formula	space group	system	method	remark	result
KLaTi2O6	C2/m	+2% uniaxial strain along [010], other dimensions held	DFT (PBEsol)	without LO-TO splitting	top zone-centre optical mode 821 cm⁻¹
MnCu	P4/mmm	-	DFT (r2SCAN)	-	volume 12.9 Å^3/atom
ZnHg3Se4	Amm2	-	DFT (r2SCAN)	-	maximum phonon frequency at Γ (simulation cell) 193.2 cm⁻¹; enthalpy of mixing ΔH_mix from the P42/mnm end members HgSe and ZnSe 19.46 meV/atom
Mg2Cd2HgSeTe4	Cm	-2% isotropic strain within the (010) plane	hybrid DFT (HSE06)	without LO-TO splitting	top zone-centre optical mode 289 cm⁻¹
Ba2InO3F	P4/nmm	(001)-plane biaxial strain: +2%, cell clamped out of plane	DFT (r2SCAN)	without LO-TO splitting	top zone-centre optical mode 553 cm⁻¹
MgTa2C	R-3m	-	hybrid DFT (HSE06)	-	DOS within ~0.2 eV of EF 0.254 states/eV per atom; average vF 4.190 10⁵ m/s
LaSeO3Cl	P21/m	-	DFT (PBEsol)	-	hole effective mass (harmonic mean over directions) 3.807 m0; isotropic shear modulus μ (Hill approximation) 12.56 GPa; polycrystalline Young's modulus (Hill) 33.94 GPa; νH 0.351; longitudinal acoustic velocity (polycrystalline average) 3.889 km s⁻¹
Ba3RhO6	C2/m	-	optB86b-vdW	not the ground state	magnetization M 0.30 μB per atom
Na2CdSnS4	I-4	+1.12% shear, axes [110] and [001]	DFT (r2SCAN)	-	theoretical band-gap energy 2.45 eV
Li2GaRhO4	P2/m	on the lattice of Li2InRhO4	DD-r2SCANH	-	theoretical lowest direct bandgap 4.012 eV
BaMgPd2Zn2	P-3m1	(11-20)-plane biaxial strain: +1%, cell clamped out of plane	hybrid DFT (HSE06)	without LO-TO splitting	top zone-centre optical mode 228 cm⁻¹
MgCuAl	Imma	at 5 GPa	vdW-DF2	-	DOS within ~0.2 eV of EF 0.247 states/eV per atom